Calculated properties

Formula & System & Functional & Remark & Result \\
\hline
Ru(0001) (clean surface) & C atom (bonded to 3 C and Ru; one of 2 alike) of intact adsorbed Ru(EtCp)2, adsorbed at a surface density of 0.99 × 10¹⁴ per cm² & RPBE ΔSCF on r²SCAN+rVV10 geometries & not checked against measurements; at best metastable, as a reacted form is lower; the hole is probably overscreened in this small cell; a charge-transfer final state, so the main line may lie higher & core-level C 1s binding-energy shift (relative to C bonded to 3 C and Ru in gaseous Ru(EtCp)2, after adding the adsorbate-free surface's work function) 0.28 eV \\
α-cristobalite SiO$_2$ (101) with silanol number α$_{OH}$ = 4.9 nm⁻² (single silanols) & C atom (in C2H6InO3; bonded to 2 H, O and In) of the adsorbed product of the step O-InMe2* + O3 → O-InMe(CH2-OOOH)* (earlier: InMe3 binds at O-H and loses Me as CH4), adsorbed at a surface density of 0.61 × 10¹⁴ per cm² & PBEsol ΔSCF on r²SCAN+rVV10 geometries & not checked against measurements; the product may have lower forms & core-level C 1s binding-energy shift (relative to C bonded to 3 H and In in gaseous InMe3) 1.39 eV \\
Mo(110) (clean surface) & C atom (in C10H14CuO4; bonded to O and 2 C, and to Mo of the surface; one of 2 alike) of the adsorbed product of the step Cu(acac)2 → Cu(acac)* + acac*, adsorbed at a surface density of 0.89 × 10¹⁴ per cm² & PBEsol ΔSCF on r²SCAN+rVV10 geometries & not checked against measurements; the product may have lower forms & core-level C 1s binding-energy shift (relative to C bonded to 4 H in gaseous CH4, after adding the adsorbate-free surface's work function) -0.01 eV \\
hydroxylated monoclinic HfO2(-111), with 2.3 terminal OH and 2.3 bridging OH per nm² & C atom (bonded to 2 C and Si) of intact adsorbed SiPh(OMe)3, coverage 0.76 per nm² & HSE06 ΔSCF on r²SCAN+rVV10 geometries & not checked against measurements & core-level C 1s binding-energy shift (relative to C bonded to 2 C and Si in gaseous SiPh(OMe)3) -0.87 eV \\
surface-hydroxylated (0001) α-Al$_2$O$_3$ (areal density of bridging OH = 15.3 nm⁻²) & C atom (in C6H16HfN2; bonded to 2 H, N and C; C-N 1.45 Å, C-C 1.52 Å) of the adsorbed product of the step O-H* + O-Hf(NEtMe)3* → (O)2Hf(NEtMe)2* + HNEtMe (earlier: Hf(NEtMe)4 binds at O-H and loses NEtMe as HNEtMe), adsorbed at a surface density of 0.73 × 10¹⁴ per cm² & r²SCAN ΔSCF on r²SCAN+rVV10 geometries & not checked against measurements; the product may have lower forms & core-level C 1s binding-energy shift (relative to C bonded to 2 H, N and C in gaseous Hf(NEtMe)4) -1.16 eV; initial-state part of the C 1s shift (relative to C bonded to 2 H, N and C in gaseous Hf(NEtMe)4) -0.50 eV; final-state (screening) part of the C 1s shift (relative to C bonded to 2 H, N and C in gaseous Hf(NEtMe)4) -0.66 eV \\